Simulation summary

aluminum rhodium fluoride (AlRhF6) [R-3]; DFT-r2SCAN; shear modulus 51 GPa; Young's modulus 116 GPa
thallium titanium sulfide (TlTiS4) [P21/c]; r²SCAN+rVV10; shear modulus 12 GPa; Young's modulus 30 GPa